Compound & Space group & Theory & L* (CIELAB colour) & a* & Yellowness (b*) & C* (CIELAB color) \\
\hline
NbNiSb & Pnma, No. 62 & r2SCAN & 76 & -1 & 1 & 1 \\
Hf2ZrIn & P4/mmm & r2SCAN & 80 & 4 & 4 & 6 \\
Fe2Pt & Immm, No. 71 & r2SCAN & 81 & 0.00 & 3 & 3 \\
ordered Ba0.75Ca0.25Mg & P4/mmm, No. 123 & r2SCAN & 79 & -2 & 0.00 & 2 \\
Sc6Mg5Al & Cmmm, No. 65 & r2SCAN & 81 & 0.00 & 0.00 & 0.00 \\
HfIrPdZn & I-4m2, No. 119 & r2SCAN & 75 & 5 & 0.00 & 5 \\
Zr2Au & C2/m, No. 12 & r2SCAN & 80 & 0.00 & -1 & 1 \\
MgBi & C2/m, No. 12 & r²SCAN+rVV10 & 75 & 6 & 3 & 7 \\
La6Ru2RhAu & R3, No. 146 & r2SCAN & 78 & -2 & 1 & 3 \\
MgPd2Al9 & I4_1/amd, No. 141 & r2SCAN & 88 & -1 & 1 & 2 \\
Y2IrPd3Ge4 & P-4m2, No. 115 & r2SCAN & 76 & 4 & 6 & 7 \\
CuGa2Te4 & P-42m, No. 111 & r²SCAN+rVV10 & 59 & -4 & -7 & 8 \\